Q: What does harmonic transition-state theory on r2SCAN+rVV10//rev-vdW-DF2 give for the reaction AlF* + H* → Al* + HF* on Al-terminated NiAl(100) (remark: the same calculation in rev-vdW-DF2 missed its lab check on barriers; freeing the products takes more than this barrier; a much lower path may exist; probably too high; only an estimate, as no saddle converged; a reactant or product has no intact minimum)?
A: The log10 of the forward rate constant in s⁻¹ (200 °C, per site at unit coverages) is -8.2, the log10 of the forward rate constant in s⁻¹ (300 °C, per site at unit coverages) is -4.5 and the log10 of the forward rate constant in s⁻¹ (400 °C, per site at unit coverages) is -1.8.

Q: What does r2SCAN give for an In atom (bonded to 6 O; 3.57 Å from the defect) at an O vacancy with one H 2.7 Å away (charge -1; as H on metal; the missing O was bonded to 1 In and 3 Zn; the metals nearest to the vacant site are Zn at 1.6 Å, Zn at 1.8 Å, In at 2.0 Å, Zn at 2.2 Å and Zn at 3.1 Å) in amorphous InGaZnO_x (In/Ga/Zn molar ratio 5/1/6) (remark: not checked against measurements; a learned potential made the glass; it may ionize in a larger cell; metals trap two of the electrons, and in HSE06 such forms are almost never as stable as charge +1; without the cell's charged background, about 0.2 eV higher per unit of positive charge; with the core hole its sign may differ)?
A: The initial-state In 1s binding-energy shift (relative to its element's mean in the defect-free film) is 0.04 eV and the initial-state In 1s binding-energy shift (relative to the same atom without the defect) is -0.09 eV.

Task: estimate the r2SCAN result for a S dopant on an O site adjacent to a Sn dopant on a Hf site in monoclinic HfO₂ (P2₁/c) (charge state +2, at the O site coordinated by 3 Hf at 2.04–2.14 Å) (remark: such values missed their lab check).
Answer: initial-state O 1s binding-energy shift from the perfect crystal (one atom 4.5 Å from the defect's centre) 0.70 eV

Q: What does DD-r2SCAN give for the O self-interstitial adjacent to the O self-interstitial in GaInO₄Zn (P2/m) (no cation disorder, net spin moment per supercell 1 μB in charge state -1 and 0 μB in charge state -2) (remark: one charge is never the lowest (negative U); the pair isn't bound at some charges)?
A: The mass-weighted displacement ΔQ between the charge states (-1/-2) is 2.98 amu^½ Å and the largest displacement of an atom between the charge states (-1/-2) is 0.21 Å.